* surface-hydroxylated m-HfO2(-111) (2.3 OH_t and 2.3 OH_br per nm²), surface Hf atom (bonded to 6 O and H; 1.6 Å below the adsorbate-free surface's top heavy atom) beside intact adsorbed SiHMe3, coverage 0.76 × 10¹⁴ cm⁻²: r²SCAN ΔSCF on r²SCAN+rVV10 geometries (remark: its lab check passed, but had no case like this; less sure for a transition metal in a compound) Hf 4f7/2 core-level shift with respect to the substrate line 0.19 eV, initial-state contribution to the Hf 4f7/2 core-level shift relative to the substrate peak 0.14 eV, final-state (screening) contribution to the Hf 4f7/2 binding energy shift from the substrate line 0.05 eV